Computed values

[hybrid DFT (HSE06)] amorphous Al2O3/bixbyite In2O3(001) heterostructure containing a near-interface Al_In center with extra H, located in bixbyite-type In2O3 at a distance of 1.1 Å from interface 1 (remark: one site in one model; not checked against measurements): binding energy (positive if bound) relative to interstitial H 7.3 Å into the bixbyite In2O3 (Fermi level at the VBM of bixbyite In2O3) = -0.52 eV, binding energy (positive if bound) relative to interstitial H 7.3 Å into the bixbyite In2O3 (Fermi level at mid-gap of bixbyite In2O3) = 1.04 eV, binding energy (positive if bound) relative to interstitial H 7.3 Å into the bixbyite In2O3 (Fermi level at the CBM of bixbyite In2O3) = 1.04 eV